Simulation summary

[r2SCAN meta-GGA] substitutional nitrogen (N_O) near the interface in an amorphous HfO2-on-InGaZn4O7 stack, both layers amorphous, 2.9 Å from interface 2 in a-InGaZn4O7, coordinated by 1 Ga and 3 Zn (remark: one site in one model; shallow levels aren't counted; includes a wider rearrangement of the stack; a more oxidized form may be more stable; its depth differs with its charge): stable charge with the Fermi level at the VBM of amorphous InGaZn4O7 = 5 e, stable charge with the Fermi level at the CBM of amorphous InGaZn4O7 = -1 e